DFT results

Compound & Space group & Method & Remark & Result \\
\hline
Co2Sc3Zn & P4/mmm, no. 123 & LDA (VWN)+SOC & not the ground state; doubtful & density of states within about 0.2 eV of the Fermi level 0.656 states/eV per atom \\
La2Pt5Si2 & P4/mmm, no. 123 & PET-OMat-S (machine-learned potential) & without LO-TO splitting & highest zone-center phonon 331 cm⁻¹ \\
Ag2MgSSnTe3 & Cc, no. 9 & r²SCAN & - & volume 30.9 Å³ per atom \\
Ni3PtY4 & I4/mmm, no. 139 & mBEEF & doubtful: it includes the strain energy of another functional's geometry & formation energy -0.62 eV per atom \\
Al3As2In3Sb4 & P3m1, no. 156 & PET-OMat-S (machine-learned potential) & - & volume 30.9 Å³ per atom \\
Al3GaRu2 & C2, no. 5 & HSE & - & calculated smallest direct gap 1.715 eV \\
Ag7Cu & Cmmm, no. 65 & GGA-PBEsol & - & lowest optical phonon at the zone centre (negative if imaginary) 65.78 cm⁻¹ \\
CoPt2Ni3GeSi5 & Pmm2 & r²SCAN & - & formation energy -0.36 eV per atom \\